Relaxed structures from a DFT study of the Sb vacancy at the Al core of the 30° Shockley partial in AlSb (F-43m)

They can include metastable forms and reference structures, such as a clean host or a free molecule. Learned potentials proposed many of the starting structures, and made any amorphous part.

The defect in the dipole's cell (Al288Sb287, charge +2, net moment 1 μB), relaxed in r2SCAN:
575
Lattice="23.3494 -21.4254 1.0394 22.1577 21.4254 -0.9375 0 0 17.4789" pbc="T T T"
Sb 13.605 10.241 -0.403
Al 16.146 11.118 -0.267
Al 31.29 11.145 -0.323
Sb 18.727 6.686 -0.212
Sb 26.309 6.675 -0.171
Al 21.256 7.566 -0.175
Al 28.821 7.563 -0.226
Sb 21.225 10.242 -0.195
Sb 28.786 10.233 -0.238
Al 23.75 11.126 -0.187
Sb 16.175 13.811 -0.248
Sb 23.749 13.802 -0.154
Al 18.719 14.691 -0.168
Al 26.268 14.692 -0.183
Sb 23.875 3.111 -0.082
Al 18.799 4.013 -0.136
Al 26.386 4.004 -0.104
Sb 18.785 17.375 -0.069
Sb 26.291 17.367 -0.103
Al 21.328 18.29 -0.047
Sb 14.115 -0.484 0.138
Sb 21.502 -0.445 0.067
Al 24.016 0.441 0.056
Al 16.572 0.459 0.051
Al 14.139 -3.165 0.3
Al 29.288 -3.105 0.271
Sb 31.88 -7.585 0.42
Sb 34.35 -3.962 0.404
Al 11.68 -6.859 0.501
Al 34.411 -6.692 0.519
Sb 11.707 -4.231 0.508
Sb 9.132 -7.626 0.643
Al 36.951 -3.666 0.773
Al 6.637 -3.147 0.769
Sb 6.684 -0.455 0.929
Al 4.235 0.488 1.043
Sb 44.846 -0.452 1.177
Al 42.351 0.484 1.28
Sb 4.601 3.143 1.32
Al 7.172 4.009 1.394
Sb 7.231 6.689 1.496
Sb 37.633 6.793 1.649
Al 37.569 4.149 1.687
Al 9.784 7.538 1.704
Sb 12.436 3.074 1.826
Sb 35.115 3.21 1.846
Al 32.585 7.628 1.818
Sb 32.568 10.286 1.837
Al 12.336 11.149 1.76
Sb 14.907 6.68 1.868
Sb 17.425 10.247 1.929
Sb 10.428 -0.665 1.996
Al 14.966 4.002 1.954
Al 30.156 4.017 2.019
Sb 22.524 6.677 2.019
Sb 30.095 6.688 1.95
Al 17.443 7.566 1.958
Al 25.044 7.562 2.012
Sb 25.009 10.235 1.995
Al 19.958 11.13 1.986
Al 27.526 11.12 1.954
Sb 19.971 13.811 2.019
Sb 27.516 13.79 1.984
Al 22.502 14.702 2.039
Sb 20.077 3.119 2.071
Sb 27.658 3.112 2.083
Al 22.598 4.004 2.088
Sb 22.549 17.379 2.13
Al 25.076 18.285 2.109
Sb 25.329 -0.451 2.233
Al 27.842 0.442 2.203
Al 20.244 0.451 2.249
Sb 17.736 -0.444 2.295
Sb 33.115 -0.389 2.256
Al 12.816 0.448 2.256
Sb 20.394 -18.271 2.408
Al 22.925 -17.373 2.36
Sb 22.99 -14.7 2.444
Sb 22.937 -4.004 2.379
Al 17.878 -3.116 2.406
Al 25.458 -3.12 2.388
Al 17.99 -13.774 2.504
Al 25.521 -13.812 2.453
Sb 17.982 -11.11 2.532
Sb 25.548 -11.134 2.484
Al 28.081 -10.25 2.533
Al 20.5 -10.23 2.484
Sb 20.475 -7.56 2.467
Sb 28.082 -7.567 2.505
Al 22.995 -6.676 2.451
Sb 15.377 -4.023 2.5
Sb 30.597 -3.986 2.492
Al 15.419 -6.696 2.551
Al 30.615 -6.675 2.59
Al 10.394 -3.279 2.619
Al 33.125 -3.055 2.601
Sb 33.157 -11.188 2.692
Al 12.932 -10.274 2.678
Sb 12.919 -7.614 2.712
Sb 35.695 -7.569 2.744
Al 35.6 0.714 2.703
Al 7.869 -6.752 2.841
Al 38.233 -6.692 2.947
Sb 7.879 -4.089 2.902
Al 8.15 0.459 2.998
Sb 38.282 -3.951 3.052
Al 40.858 -3.069 3.117
Sb 3.055 -0.458 3.233
Sb 40.81 -0.381 3.3
Al 0.564 0.466 3.296
Al 38.214 0.558 3.441
Sb 8.496 3.083 3.563
Sb 38.789 3.174 3.809
Al 11.075 3.907 3.945
Sb 11.07 6.612 3.918
Al 36.37 7.632 3.867
Al 33.855 4.174 4.005
Sb 33.84 6.813 4
Al 13.605 7.545 4.029
Sb 13.605 10.245 3.971
Al 31.305 11.146 4.04
Al 28.828 7.576 4.137
Sb 28.794 10.246 4.129
Al 16.138 11.147 4.09
Sb 16.155 13.847 4.11
Sb 16.256 3.114 4.179
Sb 31.421 3.122 4.197
Al 18.791 4.003 4.237
Sb 18.722 6.679 4.157
Sb 26.317 6.678 4.194
Al 21.251 7.564 4.195
Sb 21.226 10.241 4.172
Al 23.752 11.13 4.182
Sb 23.76 13.808 4.212
Al 18.697 14.728 4.187
Al 26.283 14.7 4.184
Al 31.602 0.442 4.342
Sb 23.877 3.113 4.281
Al 26.385 4.005 4.257
Sb 18.732 17.415 4.268
Sb 26.333 17.38 4.262
Al 21.281 18.302 4.309
Sb 29.095 -0.453 4.411
Sb 21.547 -0.447 4.421
Al 24.051 0.445 4.404
Al 16.41 0.451 4.447
Sb 24.157 -18.284 4.537
Al 19.148 -17.361 4.611
Al 26.697 -17.381 4.551
Sb 26.773 -14.706 4.641
Al 21.733 -13.803 4.636
Sb 24.262 -7.569 4.645
Sb 19.153 -4.01 4.587
Sb 26.74 -4.013 4.594
Al 21.664 -3.117 4.555
Al 29.265 -3.118 4.639
Sb 13.879 -0.466 4.564
Sb 19.209 -14.689 4.679
Al 29.314 -13.827 4.71
Sb 21.75 -11.129 4.667
Sb 29.351 -11.143 4.731
Al 16.72 -10.239 4.731
Al 24.276 -10.244 4.665
Sb 16.697 -7.573 4.72
Al 19.21 -6.68 4.654
Al 26.79 -6.688 4.675
Al 14.097 -3.135 4.674
Sb 14.212 -11.143 4.83
Sb 31.903 -7.568 4.799
Sb 34.46 -3.946 4.819
Al 31.89 -10.266 4.853
Al 11.622 -6.687 4.878
Al 34.435 -6.652 4.909
Sb 11.587 -3.991 4.89
Sb 9.127 -7.613 5.011
Al 6.702 -3.154 5.132
Sb 6.957 -0.471 5.237
Al 36.997 -3.093 5.277
Al 4.426 0.457 5.369
Sb 44.699 -0.437 5.507
Al 42.171 0.476 5.541
Al 35.06 0.743 5.619
Sb 4.63 3.128 5.676
Al 7.189 4.001 5.743
Sb 37.382 -0.472 5.779
Sb 7.241 6.683 5.852
Al 37.596 4.144 6
Sb 37.618 6.791 6.049
Al 9.789 7.54 6.066
Al 12.336 11.156 6.133
Sb 12.398 3.048 6.219
Sb 35.092 3.313 6.179
Sb 14.897 6.663 6.241
Al 32.578 7.634 6.212
Sb 32.565 10.291 6.216
Al 14.946 3.978 6.332
Sb 30.087 6.694 6.317
Al 17.434 7.563 6.322
Sb 17.418 10.249 6.283
Al 19.953 11.136 6.345
Al 27.526 11.115 6.324
Sb 20.084 3.117 6.437
Sb 27.644 3.112 6.45
Al 30.137 4.023 6.366
Sb 22.528 6.675 6.384
Al 25.047 7.56 6.377
Sb 25.009 10.232 6.362
Sb 19.965 13.82 6.366
Sb 27.511 13.784 6.358
Al 22.498 14.708 6.396
Al 22.604 4.003 6.455
Sb 22.546 17.388 6.469
Al 25.075 18.294 6.454
Sb 17.764 -0.451 6.597
Sb 25.299 -0.454 6.611
Sb 32.874 -0.419 6.568
Al 20.265 0.45 6.581
Al 27.803 0.443 6.58
Al 22.895 -17.383 6.727
Sb 20.362 -18.29 6.771
Sb 22.976 -14.708 6.812
Al 25.507 -13.813 6.823
Sb 20.47 -7.561 6.844
Al 22.99 -6.68 6.825
Sb 15.379 -4.03 6.841
Sb 22.929 -4.007 6.755
Al 17.88 -3.121 6.76
Al 25.449 -3.123 6.759
Al 12.667 0.43 6.807
Al 17.977 -13.775 6.882
Sb 17.977 -11.111 6.912
Sb 25.54 -11.136 6.854
Al 28.074 -10.255 6.905
Al 20.496 -10.232 6.859
Sb 28.073 -7.575 6.875
Al 15.424 -6.702 6.906
Sb 30.573 -3.999 6.861
Al 33.101 -3.077 6.929
Al 12.931 -10.279 7.015
Sb 12.921 -7.62 7.006
Al 30.605 -6.684 6.959
Sb 33.159 -11.188 7.06
Sb 35.705 -7.57 7.122
Al 7.864 -6.763 7.219
Al 10.37 -3.276 7.193
Al 38.245 -6.699 7.345
Sb 7.859 -4.103 7.307
Sb 38.296 -4.012 7.445
Al 40.852 -3.117 7.525
Sb 3.067 -0.444 7.504
Al 7.997 0.486 7.548
Al 0.557 0.469 7.57
Sb 10.366 -0.659 7.806
Sb 41.019 -0.44 7.789
Al 38.533 0.507 8.021
Sb 8.458 3.113 7.951
Sb 38.772 3.173 8.162
Al 11.052 3.922 8.325
Sb 11.06 6.621 8.29
Al 36.352 7.651 8.252
Sb 13.608 10.239 8.338
Al 33.829 4.102 8.406
Sb 33.843 6.762 8.377
Al 13.6 7.544 8.399
Al 31.29 11.144 8.412
Sb 16.278 3.114 8.546
Sb 18.729 6.686 8.519
Al 28.821 7.563 8.513
Sb 21.224 10.244 8.533
Sb 28.786 10.233 8.501
Al 16.148 11.123 8.463
Al 23.75 11.128 8.548
Sb 16.179 13.808 8.478
Sb 31.371 3.15 8.566
Al 18.802 4.013 8.6
Al 26.383 4.002 8.634
Sb 26.309 6.673 8.566
Al 21.257 7.568 8.56
Sb 23.746 13.805 8.574
Al 18.716 14.7 8.561
Al 26.267 14.693 8.551
Sb 18.783 17.379 8.641
Sb 26.286 17.369 8.626
Al 31.55 0.493 8.706
Sb 23.872 3.11 8.654
Al 21.323 18.289 8.68
Sb 29.069 -0.454 8.778
Sb 21.502 -0.446 8.801
Al 24.016 0.44 8.782
Al 16.576 0.458 8.792
Sb 24.157 -18.288 8.889
Al 26.7 -17.388 8.902
Al 21.648 -3.116 8.926
Sb 14.118 -0.484 8.88
Al 19.135 -17.372 8.977
Sb 19.208 -14.699 9.05
Sb 26.775 -14.712 8.999
Al 21.729 -13.809 9.006
Sb 21.75 -11.134 9.037
Al 24.274 -10.248 9.037
Sb 24.26 -7.574 9.015
Al 19.196 -6.677 9.026
Al 26.786 -6.691 9.044
Sb 19.134 -4.004 8.959
Sb 26.732 -4.016 8.964
Al 14.14 -3.165 9.04
Al 29.255 -3.121 9.008
Al 29.319 -13.84 9.072
Sb 29.351 -11.154 9.098
Al 16.706 -10.236 9.105
Sb 16.68 -7.567 9.095
Sb 14.186 -11.112 9.208
Al 31.89 -10.268 9.22
Sb 31.901 -7.571 9.166
Al 11.681 -6.861 9.242
Sb 11.708 -4.231 9.248
Sb 34.457 -3.925 9.171
Al 34.43 -6.633 9.267
Sb 9.132 -7.627 9.38
Al 6.634 -3.149 9.502
Al 37.011 -3.066 9.628
Sb 6.677 -0.456 9.652
Al 4.227 0.489 9.755
Sb 44.874 -0.455 9.884
Al 42.382 0.466 9.938
Sb 37.164 -0.408 10.135
Sb 4.598 3.142 10.051
Al 7.17 4.008 10.13
Sb 7.23 6.687 10.233
Al 37.566 4.105 10.377
Sb 37.617 6.761 10.409
Al 9.783 7.538 10.441
Al 12.336 11.152 10.497
Sb 12.436 3.072 10.565
Sb 35.065 3.274 10.577
Sb 14.908 6.676 10.606
Al 32.573 7.642 10.568
Sb 32.562 10.297 10.581
Sb 10.422 -0.665 10.731
Al 14.966 3.999 10.693
Sb 30.087 6.692 10.695
Al 17.446 7.557 10.692
Sb 17.431 10.234 10.655
Sb 25.008 10.235 10.732
Al 19.962 11.124 10.719
Al 27.526 11.119 10.694
Sb 19.978 13.803 10.743
Sb 27.513 13.791 10.721
Sb 20.08 3.12 10.811
Sb 27.646 3.113 10.828
Al 22.602 4.003 10.83
Al 30.143 4.021 10.776
Sb 22.525 6.677 10.757
Al 25.046 7.561 10.753
Al 22.506 14.697 10.773
Al 25.081 18.284 10.842
Sb 32.729 -0.45 10.91
Sb 22.556 17.375 10.855
Sb 25.295 -0.456 10.978
Sb 17.744 -0.443 11.036
Al 12.812 0.446 10.994
Al 27.796 0.444 10.954
Al 20.255 0.452 10.992
Sb 20.391 -18.286 11.131
Al 22.914 -17.38 11.09
Sb 22.925 -4.01 11.12
Al 17.881 -3.115 11.147
Al 25.443 -3.125 11.128
Sb 22.986 -14.707 11.178
Al 17.971 -13.787 11.248
Al 25.516 -13.82 11.19
Sb 25.54 -11.144 11.223
Al 20.492 -10.238 11.225
Sb 20.468 -7.567 11.207
Sb 28.064 -7.585 11.243
Al 22.987 -6.682 11.191
Sb 15.378 -4.021 11.241
Sb 30.552 -4.018 11.229
Sb 17.974 -11.121 11.276
Al 28.072 -10.263 11.271
Al 15.42 -6.694 11.292
Al 30.593 -6.696 11.322
Al 33.068 -3.079 11.269
Sb 33.158 -11.189 11.429
Al 12.93 -10.27 11.426
Al 10.39 -3.278 11.356
Al 35.036 0.737 11.372
Sb 12.918 -7.611 11.455
Sb 35.71 -7.572 11.475
Al 7.867 -6.754 11.579
Sb 7.875 -4.089 11.639
Al 38.257 -6.722 11.69
Al 8.138 0.457 11.731
Sb 38.334 -4.037 11.764
Al 40.891 -3.143 11.875
Sb 3.082 -0.46 11.958
Al 0.6 0.469 12.003
Sb 41.139 -0.472 12.111
Al 38.651 0.415 12.242
Sb 8.491 3.08 12.3
Sb 38.798 3.111 12.505
Al 36.362 7.628 12.611
Al 11.071 3.903 12.682
Sb 11.067 6.607 12.655
Sb 13.606 10.233 12.705
Al 33.858 4.2 12.769
Sb 33.826 6.833 12.753
Al 13.603 7.537 12.767
Al 16.15 11.1 12.829
Al 31.303 11.147 12.789
Sb 16.187 13.783 12.829
Sb 16.256 3.114 12.919
Sb 31.424 3.117 12.94
Sb 18.722 6.677 12.897
Sb 26.318 6.676 12.939
Al 21.252 7.562 12.935
Al 28.829 7.575 12.887
Sb 21.226 10.24 12.911
Sb 28.792 10.246 12.872
Al 23.752 11.129 12.921
Al 18.721 14.678 12.933
Al 26.282 14.7 12.924
Sb 23.88 3.113 13.028
Al 18.792 4.002 12.977
Al 26.389 4.003 13.011
Sb 23.759 13.807 12.952
Sb 18.784 17.358 13.01
Sb 26.331 17.381 13.002
Al 31.507 0.427 13.115
Al 21.321 18.277 13.056
Sb 29.02 -0.458 13.18
Sb 21.554 -0.445 13.173
Al 24.061 0.445 13.168
Al 16.411 0.451 13.186
Sb 24.16 -18.282 13.267
Al 19.145 -17.384 13.334
Al 26.699 -17.382 13.286
Sb 19.154 -4.009 13.329
Sb 26.722 -4.022 13.335
Al 21.664 -3.116 13.299
Sb 13.878 -0.465 13.303
Sb 19.212 -14.708 13.413
Sb 26.776 -14.707 13.378
Al 21.732 -13.812 13.372
Al 29.316 -13.827 13.448
Sb 21.747 -11.137 13.406
Al 24.272 -10.251 13.404
Sb 24.253 -7.576 13.385
Al 19.21 -6.68 13.395
Al 26.78 -6.696 13.412
Al 14.095 -3.134 13.414
Al 29.24 -3.122 13.374
Sb 29.352 -11.144 13.468
Al 16.719 -10.24 13.472
Sb 16.697 -7.573 13.461
Sb 31.906 -7.568 13.528
Sb 34.468 -3.927 13.505
Sb 14.213 -11.145 13.575
Al 31.892 -10.266 13.587
Al 11.618 -6.683 13.619
Al 34.438 -6.64 13.619
Sb 11.584 -3.987 13.63
Sb 9.124 -7.611 13.753
Al 6.701 -3.154 13.872
Al 37.046 -3.151 13.93
Sb 6.956 -0.471 13.979
Al 35.077 0.754 13.987
Al 4.427 0.458 14.113
Sb 44.86 -0.467 14.27
Al 42.391 0.467 14.296
Sb 37.365 -0.511 14.445
Sb 4.628 3.129 14.416
Al 7.188 3.999 14.482
Sb 7.24 6.681 14.592
Al 37.598 4.104 14.7
Sb 37.634 6.761 14.774
Al 9.788 7.535 14.804
Sb 35.116 3.254 14.899
Al 12.335 11.145 14.864
Sb 12.395 3.047 14.957
Sb 14.895 6.66 14.981
Al 32.581 7.631 14.97
Sb 17.422 10.236 15.035
Sb 32.565 10.289 14.965
Al 14.943 3.976 15.071
Al 30.158 4.012 15.113
Sb 22.526 6.677 15.127
Sb 30.092 6.686 15.067
Al 17.435 7.553 15.068
Al 25.045 7.561 15.12
Sb 25.007 10.233 15.103
Al 19.957 11.121 15.094
Al 27.524 11.116 15.066
Sb 19.976 13.802 15.123
Sb 27.509 13.786 15.099
Al 22.506 14.698 15.145
Sb 20.083 3.119 15.18
Sb 27.659 3.111 15.204
Al 22.603 4.004 15.199
Sb 22.559 17.377 15.229
Al 25.086 18.291 15.204
Sb 17.764 -0.45 15.338
Sb 32.968 -0.381 15.255
Al 20.264 0.451 15.326
Sb 25.321 -0.45 15.385
Al 27.834 0.444 15.382
Sb 20.39 -18.287 15.501
Al 22.917 -17.377 15.466
Sb 22.986 -14.704 15.549
Sb 22.933 -4.006 15.499
Al 17.879 -3.12 15.5
Al 25.454 -3.121 15.507
Al 12.663 0.429 15.546
Al 17.984 -13.783 15.611
Al 25.515 -13.81 15.562
Sb 17.98 -11.117 15.649
Sb 25.543 -11.134 15.592
Al 28.077 -10.253 15.642
Al 20.498 -10.234 15.597
Sb 20.471 -7.563 15.584
Sb 28.074 -7.573 15.611
Al 15.423 -6.7 15.645
Al 22.992 -6.679 15.566
Sb 15.378 -4.029 15.58
Sb 30.572 -3.997 15.586
Al 33.084 -3.038 15.579
Sb 12.92 -7.617 15.745
Al 30.605 -6.682 15.682
Sb 33.157 -11.192 15.796
Al 12.929 -10.275 15.753
Sb 35.701 -7.577 15.841
Al 10.368 -3.274 15.933
Al 7.862 -6.761 15.961
Al 38.268 -6.794 16.049
Sb 7.857 -4.102 16.048
Sb 38.358 -4.093 16.083
Al 38.899 0.634 16.23
Al 40.914 -3.18 16.254
Sb 3.098 -0.449 16.272
Al 7.992 0.486 16.293
Al 0.6 0.468 16.363
Sb 10.363 -0.658 16.55
Sb 41.206 -0.507 16.516
Sb 8.456 3.113 16.692
Sb 38.784 3.184 16.91
Sb 11.059 6.621 17.03
Al 36.36 7.647 16.966
Al 11.051 3.921 17.065
Al 33.884 4.055 17.127
Sb 33.866 6.726 17.119
Al 13.6 7.544 17.138
Sb 16.275 3.115 17.286
Sb 31.417 3.132 17.311
Al 31.758 0.485 17.487
Sb 24.165 -18.284 17.637
Al 26.707 -17.387 17.647
Sb 29.216 -0.434 17.555
Al 19.17 -17.374 17.715
Sb 26.776 -14.711 17.74
Al 21.74 -13.807 17.744
Sb 19.136 -4.004 17.699
Sb 26.759 -4.001 17.705
Al 21.65 -3.115 17.668
Sb 19.217 -14.699 17.783
Al 29.32 -13.842 17.812
Sb 29.347 -11.156 17.837
Sb 21.756 -11.131 17.776
Al 16.709 -10.237 17.839
Al 24.282 -10.242 17.776
Sb 16.681 -7.567 17.832
Sb 24.271 -7.565 17.755
Al 19.197 -6.676 17.765
Al 26.8 -6.679 17.784
Sb 14.19 -11.115 17.938
Al 31.886 -10.283 17.958
